First-principles data

r²SCAN+D3(BJ) run on VSn4Te10 (P-3m1) (remark: doubtful: it relaxed to a cell whose proportions differ from the given one's by over 8%) finished: theoretical E_g = 0.0 eV
DFT-PBEsol run on In2Ga3As5 (Cm) finished: ΔH_f = -0.3 eV/atom